First-principles data

Formula  Symmetry  Case  Theory  Result
W3Mo(331)  Fm-3m  -  r2SCAN  surface energy γ 3.63 J/m²
HgBeS2  I-42d  temperature: 300, carriers: holes, doping: 19  r2SCAN  effective polar-optical-phonon (POP) energy 24 meV; longitudinal modulus CL as entered in AMSET 123 GPa
Cu8Be  I4/mmm  -  phonons alone in r2SCAN, at 300 K  electron MFP at 300 K (r²SCAN, incl. SOC correction if any) 24.0 nm; intrinsic (phonon-limited) resistivity ρ at 300 K 3.28 μΩ cm
alpha-Tl2Te2O5  -  -  r2SCAN+rVV10  atomic volume 17.9 Å³/atom